DFT results

* Si vacancy with added H near the interface of Si3N4 on Si(001), 3.8 Å from interface 1 on the Si side: HSE06 (remark: one site in one model; includes a wider rearrangement of the stack; the passivant doesn't stay bonded at the defect; not checked against measurements) binding energy (positive = bound) relative to interstitial H located 8.5 Å into the Si, with the Fermi level at the Si valence band maximum 1.39 eV